Simulation summary

Formula & Case & Method & Remark & Result \\
\hline
amorphous SiO2 surface carrying 4.1 × 10¹⁴ OH/cm² & band of the antisymmetric C-H stretch of CH2 bonded to C and N (the lower in wavenumber of 2 such; one mode per cell) at the reacting site before the step (O)2Hf(NEtMe)2* + H2O → (O)2Hf(NEtMe)(OH)* + HNEtMe (earlier: Hf(NEtMe)4 binds at O-H and loses NEtMe as HNEtMe, then the grafted group loses NEtMe as HNEtMe to another O-H), cell area 1.5 nm² & r2SCAN+rVV10 & one small patch, and a learned potential made the glass & mean length of the stretching bonds 1.103 Å; Cartesian force constant between the bond's two atoms (along the bond) 26.8 eV/Å² \\
GaAlAs2 (space group P-4m2) in which C replaces 1.56% of the As atoms (3.4×10²⁰ cm⁻³) & neutral dopants arranged periodically in an ordered alloy, fixed undoped r2SCAN cell, without spin-orbit interaction & TASK on r2SCAN geometries & not checked against measurements & dopant scattering potential for holes (rms matrix element times cell volume, between states 0.48 Å⁻¹ apart and 0.17 eV from the band edge) 9 eV Å³ \\
the aqueous oxidation of the Si-H bond of SiH(SiH3)2-H (a cluster model of silicon) by HO2⁻ & no further explicit waters, etchant at 1 mol/L, multistep oxidation & ωB97M-V/SMD//B3LYP-D4 & this method missed its lab check; in ωB97M-V/SMD it lies below a neighboring minimum, so is no barrier from that side; with so few waters the separated reactants lie too high, so the etchant seems too reactive & Gibbs energy of the first transition state relative to the separated reactants (Si-O forms, 25 °C) 21.9 kJ/mol \\
amorphous In-Ga-Zn oxide (In:Ga:Zn = 1:4:1) & O atom (bonded to 1 Ga and 2 Zn; 3.16 Å from the defect) at an O vacancy holding two H (charge 0; as two H on metals; the missing O was bonded to 3 Ga and 1 Zn; nearest metals Ga at 1.7 Å, Ga at 2.0 Å, Ga at 2.4 Å, Zn at 2.7 Å and Ga at 3.5 Å) & HSE06 on r2SCAN geometries & such values missed their lab check; a learned potential made the glass & quadrupole coupling C_Q of ¹⁷O 4.71 MHz \\
aqueous cleavage of the Si-O bond of Si(OH)3-OB(OH)3⁻ (a cluster model of borosilicate glass) by HO2⁻ (keeping its O-O bond) & plus 3 explicit H2O, etchant conc. 1 M, proceeding associatively & ωB97M-V/SMD//B3LYP-D4 & this method missed its lab check; continuum solvation is poor at so high a charge & Gibbs energy of the reactant complex relative to the separated reactants (25 °C) 0.4 kJ/mol; Gibbs energy of the first transition state relative to the separated reactants (Si-O forms, 25 °C) 34.8 kJ/mol; Gibbs energy of the intermediate relative to the separated reactants (adduct, 25 °C) 23.6 kJ/mol; Gibbs energy of the second transition state relative to the separated reactants (Si-O breaks and 2 H transfers, 25 °C) 63.2 kJ/mol; Gibbs energy of the product complex relative to the separated reactants (25 °C) 16.3 kJ/mol \\
gaseous VCl3(NHtBu) & name: (tert-butylamido)trichlorovanadium & ωB97M-V without VV10//ωB97X-D3(BJ) & not checked against measurements & mean static electronic polarizability 21.0 Å³ \\
amorphous In-Ga-Zn oxide (In:Ga:Zn = 5:1:3) & O atom (neighbours Ga at 1.79 Å (which has 4 O), Zn at 1.94 Å (4 O), In at 2.23 Å (4 O); 3.48 Å from the defect) at an O vacancy holding one H (charge -1; as H on metal; the missing O was bonded to 2 In, 1 Ga and 1 Zn; nearest metals Ga at 1.8 Å, In at 2.1 Å, In at 2.2 Å, Zn at 2.2 Å and In at 3.5 Å) & LAK ΔSCF on r2SCAN geometries & not checked against measurements; a learned potential made the glass; it may ionize in a larger cell; metals trap two of the electrons, and in HSE06 such forms are almost never as stable as charge +1; without the cell's charged background, about 0.2 eV higher per unit of positive charge & core-level O 1s binding-energy shift (relative to its element's mean in the defect-free film) -0.34 eV \\
(111) surface of TiN with a full NH overlayer where the next nitrogen layer would lie & O atom (in CO2; bonded to C, and to 3 Ti of the surface) of reacted CO2 (turned into CHNO2 (with NH from the slab, on Ti)), θ = 1.08 nm⁻² & r2SCAN ΔSCF on r2SCAN+rVV10 geometries & not checked against measurements; an idealized termination; other products may be lower & core-level O 1s binding-energy shift (relative to O bonded to C in gaseous CO2, after adding the adsorbate-free surface's work function) -7.36 eV; initial-state part of the O 1s shift (relative to O bonded to C in gaseous CO2, after adding the adsorbate-free surface's work function) -3.01 eV; final-state (screening) part of the O 1s shift (relative to O bonded to C in gaseous CO2, after adding the adsorbate-free surface's work function) -4.35 eV \\
Zn(C2H5)2 adsorbed on C2H5-precovered Ir(111) with 4.8 C2H5 per nm² & surface cell area 1.03 nm² & rev-vdW-DF2 & it may split as it lands & net Bader charge on the adsorbate 0.22 e; work function change on adsorption -0.10 eV; highest harmonic wavenumber of the adsorbate 3029 cm-1 \\
non-crystalline In-Ga oxide of metal composition In:Ga = 1:2 & O atom (neighbours Ga at 1.85 Å (which has 4 O), Ga at 1.92 Å (4 O), In at 2.11 Å (5 O); 2.26 Å from the defect) at an O vacancy (charge +2; the missing O was bonded to 1 In and 2 Ga; nearest metals Ga at 2.0 Å, Ga at 2.3 Å, In at 2.5 Å, Ga at 2.9 Å and Ga at 3.1 Å) & HSE06 ΔSCF on r2SCAN geometries & not checked against measurements; a learned potential made the glass; without the cell's charged background, about 0.2 eV higher per unit of positive charge & core-level O 1s binding-energy shift (relative to its element's mean in the defect-free film) 0.47 eV \\
amorphous In-Zn oxide (In:Zn = 1:3) & Zn atom (bonded to 4 O; 3.13 Å from the defect) at an O vacancy holding one H (charge +1; as H on metal; the missing O was bonded to 2 In and 2 Zn; nearest metals Zn at 1.9 Å, Zn at 2.2 Å, In at 2.4 Å, In at 2.4 Å and Zn at 3.1 Å) & r2SCAN & not checked against measurements; a learned potential made the glass; without the cell's charged background, about 0.2 eV higher per unit of positive charge; with the core hole its sign may differ & initial-state Zn 1s binding-energy shift (relative to its element's mean in the defect-free film) 0.47 eV; initial-state Zn 1s binding-energy shift (relative to the same atom without the defect) 0.12 eV \\
a-InGaZnO (In:Ga:Zn = 2:3:1) & O atom (neighbours Zn at 1.96 Å (which has 4 O), In at 2.02 Å (4 O), In at 2.08 Å (5 O)), sample 7, generated by quenching, no defect introduced, smeared by 1 eV, energy axis anchored to the peak position measured for ZnO & LAK with a full core hole on r2SCAN geometries & not checked against measurements; a learned potential made the glass & peak cross-section of the O K-edge absorption (1st of 5 peaks) 0.94 Mb; peak cross-section of the O K-edge absorption (2nd of 5 peaks) 0.74 Mb; peak cross-section of the O K-edge absorption (3rd of 5 peaks) 0.74 Mb; peak cross-section of the O K-edge absorption (4th of 5 peaks) 0.57 Mb; peak cross-section of the O K-edge absorption (5th of 5 peaks) 0.38 Mb \\